At the hybrid DFT (HSE06) level, Ti incorporated on the Hf sublattice neighboring P incorporated on the Si sublattice in HfSiO4 in I41/amd (in its lowest form at each charge) (remark: not checked against measurements) shows a relaxation volume in charge state 0 of -3.6 Å³. According to r2SCAN+rVV10, polar orthorhombic (Pca21) HfO2 with Ba on 6.25% of the cation sites and compensating vacancies on 3.12% of the O sites ((111) film at 0% biaxial strain, one quasi-random Hf30Ba2O62 cell, single domain, axis 1 the long one and 3 along the polarization as counted from fluorite) (remark: not checked against measurements) has a piezoelectric tensor element e33 of -1.50 C/m2, a piezoelectric tensor element e31 of -1.58 C/m2, a piezoelectric tensor element e32 of -1.80 C/m2, a piezoelectric tensor element e15 of -0.32 C/m2 and a piezoelectric tensor element e24 of 0.44 C/m2.